| Formula | System | Method | Remark | Result |
|---|---|---|---|---|
| saddle-point configuration for an inward H hop at the Si-terminated IrSi(011) surface | axes b < a < c, the most weakly bound atom of an adsorbed layer of 10.2 H atoms/nm² (8 per cell), with the others left on the surface, between its most stable site up to 2.15 Å deep and that 2.15 to 4.3 Å deep | rev-vdW-DF2 | a whole plane shifted sideways, so it may depend on the slab's size | lower of the two H vibrational frequencies perpendicular to the path (host atoms fixed) 1281 cm-1; upper transverse-mode frequency of hydrogen in the rigid-lattice approximation 1805 cm-1 |
| atomic H on the stepped Ir(211) surface | the most weakly bound atom of an adsorbed layer of 9.6 H atoms/nm² (7 per cell), with the others left on the surface, most stable site | rev-vdW-DF2 | - | wavenumber ν̃ of the lowest of three localised hydrogen vibrations in a static lattice 577 cm-1; middle of the three vibrational frequencies of H (host atoms fixed) 925 cm-1; frozen-host frequency of the hardest of the three vibrational modes of the hydrogen atom 1409 cm-1 |
| subsurface interstitial H under the Rh(100) surface | 1.7 H atoms/nm², most stable site 2.15 to 4.3 Å deep | rev-vdW-DF2 | - | wavenumber ν̃ of the lowest of three localised hydrogen vibrations in a static lattice 597 cm-1; middle of the three vibrational frequencies of H (host atoms fixed) 627 cm-1; frozen-host frequency of the hardest of the three vibrational modes of the hydrogen atom 635 cm-1 |
| H adatom on Cu(111) | least tightly bound of 5 adsorbed H per cell (9.9 per nm²), on its energetically most favorable site, with the others kept on the surface | rev-vdW-DF2 | - | wavenumber ν̃ of the lowest of three localised hydrogen vibrations in a static lattice 767 cm-1; middle of the three vibrational frequencies of H (host atoms fixed) 777 cm-1; frozen-host frequency of the hardest of the three vibrational modes of the hydrogen atom 1076 cm-1 |